Simulation summary

Within r²SCAN+rVV10, AgMn2GeTe4 (I-42m) is found to have a vibrational Helmholtz energy A<sub>vib</sub> at 50 K of 19 meV per atom, a vibrational Helmholtz energy A<sub>vib</sub> at 100 K of 11 meV per atom, a vibrational Helmholtz energy A<sub>vib</sub> at 200 K of -19 meV per atom, a vibrational Helmholtz energy A<sub>vib</sub> at 298 K of -60 meV per atom, a vibrational Helmholtz energy A<sub>vib</sub> at 600 K of -232 meV per atom and a vibrational Helmholtz energy A<sub>vib</sub> at 1000 K of -519 meV per atom.
PdBa<sub>2</sub>H<sub>4</sub> (Pnma) was studied in DFT (r2SCAN), where its vibrational Helmholtz energy A<sub>vib</sub> at 50 K equals 86 meV per atom, its vibrational Helmholtz energy A<sub>vib</sub> at 100 K equals 82 meV per atom, its vibrational Helmholtz energy A<sub>vib</sub> at 200 K equals 68 meV per atom, its vibrational Helmholtz energy A<sub>vib</sub> at 298 K equals 46 meV per atom, its vibrational Helmholtz energy A<sub>vib</sub> at 600 K equals -53 meV per atom and its vibrational Helmholtz energy A<sub>vib</sub> at 1000 K equals -235 meV per atom.